anti-ThCr2Si2-type BiGd2O2, biaxial ε_∥ = +1%, (001) plane | DFT-HSE06 | density of states within about 0.2 eV of the Fermi energy 0.109 states/eV per atom | spin polarization ratio near the Fermi energy -1.70 % | largest local spin magnetic moment μ_spin 6.935 μB | E_strain 2.304 meV/atom | mean biaxial stress (tension positive) 1.728 GPa
trigonal Sn2Ir2Mg (P-3m1), biaxial ε_∥ = -0.75%, (11-20) plane | HISS+SOC | density of states within about 0.2 eV of the Fermi energy 0.323 states/eV per atom | E_strain 1.941 meV/atom | mean biaxial stress (tension positive) -2.295 GPa
tetragonal Ga2Hf2La (I4/mmm) | rVV10 | density of states within about 0.2 eV of the Fermi energy 1.182 states/eV per atom
orthorhombic RhTa (Pmma), at the lattice parameters of MoRh | DFT-HSE06 | density of states within about 0.2 eV of the Fermi energy 0.546 states/eV per atom | average Fermi velocity 5.940 10⁵ m/s
hexagonal PdCo3Ni2 (P-6m2), biaxial ε_∥ = -1%, (11-20) plane | HISS (remark: doubtful: the cell isn't fully relaxed) | density of states within about 0.2 eV of the Fermi energy 0.303 states/eV per atom | spin polarization ratio near the Fermi energy -20.38 % | largest local spin magnetic moment μ_spin 2.056 μB | E_strain -101.7 meV/atom | mean biaxial stress (tension positive) 0.608 GPa
trigonal NbTaHf (P3m1) | DFT-r2SCAN | density of states within about 0.2 eV of the Fermi energy 1.236 states/eV per atom | average Fermi velocity 3.297 10⁵ m/s | intraband plasma frequency ω_p (isotropic average) 5.033 eV | ab-plane unscreened plasma frequency 4.460 eV | free-carrier plasma energy in the c direction 6.018 eV | directionally averaged resistivity–mean free path product 8.082 10⁻¹⁶ Ω m²
tetragonal AuPt2Mo (P4/mmm) | LDA+SOC | density of states within about 0.2 eV of the Fermi energy 0.626 states/eV per atom
orthorhombic PtIrSi2 (Pmn2_1) | DFT-r2SCAN | density of states within about 0.2 eV of the Fermi energy 0.122 states/eV per atom
monoclinic SnPb2ZnTe4 (P2/m) | r2SCAN+SOC | density of states within about 0.2 eV of the Fermi energy 0.139 states/eV per atom
YZr3 (P63/mmc) | DFT-PBEsol | density of states within about 0.2 eV of the Fermi energy 0.925 states/eV per atom
cubic SbRh3 (Pm-3m) | WC+SOC | density of states within about 0.2 eV of the Fermi energy 0.615 states/eV per atom | average Fermi velocity 3.076 10⁵ m/s
Hf2Ta2CN3 (P3m1), on the lattice of Hf2Zr2CN3 | optB88-vdW | density of states within about 0.2 eV of the Fermi energy 0.392 states/eV per atom